First-principles data

Calculations on Ti on Mo's site beside an adatom of H in free-standing monolayer 2H-MoSe2 with HSE (remark: the same atoms are lower as another defect; such sites, shapes and spins missed their lab check) yield a nearest-neighbor distance of the Ti atom (to H) in the -1 charge state of 1.90 angstrom, a Bader net charge on titanium in charge state -1 of 1.57 e, a nearest-neighbor distance of the H atom (to Se) in the -1 charge state of 1.61 angstrom and a Bader net charge on hydrogen in charge state -1 of -0.07 e.